Simulation summary

Calculations on AgAl₃Te₅ (silver aluminum telluride) [Cc] with DFT-r2SCAN yield a crystallographic density D_x of 4.85 g/cm^3, a formation energy with respect to competing phases of 8 meV atom⁻¹ and a cohesive energy E_c of 3.28 eV/atom. With DFT-r2SCAN, we obtain for YFeI (yttrium iron iodide) [P3̄m1] a volume per atom of 27.4 Å³ per atom.